Calculated properties

Within r²SCAN+rVV10, Sn2PdLi (space group R3m, #160) is found to have a G-modulus of 24 GPa and a modulus of elasticity in tension of 64 GPa.
Within r²SCAN+rVV10, AuCs4Cl3 (space group P4/mmm, #123) is found to have a G-modulus of 12 GPa and a modulus of elasticity in tension of 30 GPa.
Within DFT-PBEsol, Hf3B4 (space group Immm) is found to have a G-modulus of 197 GPa and a modulus of elasticity in tension of 456 GPa.
Cu4KAs2 (space group R-3m, #166) was studied in DFT-r2SCAN, where its G-modulus equals 22 GPa and its modulus of elasticity in tension equals 59 GPa.
Within DFT-PBEsol, InSc2C MAX phase is found to have a G-modulus of 57 GPa and a modulus of elasticity in tension of 141 GPa.
Within r²SCAN+rVV10, Zn2Mg3Li9 (space group Immm, #71) is found to have a G-modulus of 13 GPa and a modulus of elasticity in tension of 33 GPa.
Sc4P3Te (space group P6_3/mmc, #194) was studied in r²SCAN+rVV10, where its G-modulus equals 66 GPa and its modulus of elasticity in tension equals 161 GPa.
Fe9Ir3B4 (space group Pm) was studied in DFT-r2SCAN, where its G-modulus equals 94 GPa and its modulus of elasticity in tension equals 248 GPa.
Within r²SCAN+rVV10, SnK2S2 (space group P2_1/c, #14) is found to have a G-modulus of 7 GPa and a modulus of elasticity in tension of 18 GPa.
Within r²SCAN+rVV10, KLaSiSe4 (space group P21) is found to have a G-modulus of 13 GPa and a modulus of elasticity in tension of 34 GPa.
Within DFT-r2SCAN, zircon scandium vanadate is found to have a G-modulus of 47 GPa and a modulus of elasticity in tension of 129 GPa.
Tc2WZr (space group Fm-3m, #225) was studied in DFT-r2SCAN, where its G-modulus equals 119 GPa and its modulus of elasticity in tension equals 309 GPa.
Within DFT-r2SCAN, RuIr7 (space group Fm-3m) is found to have a G-modulus of 242 GPa and a modulus of elasticity in tension of 598 GPa.
Within DFT-PBEsol, Al2Ge2O7 (space group C2/c, #15) is found to have a G-modulus of 60 GPa and a modulus of elasticity in tension of 153 GPa.
Within DFT-r2SCAN, β-Cu4Ti is found to have a G-modulus of 57 GPa and a modulus of elasticity in tension of 153 GPa.
Within r²SCAN+rVV10, Pd4La3 (space group R-3, #148) is found to have a G-modulus of 17 GPa and a modulus of elasticity in tension of 48 GPa.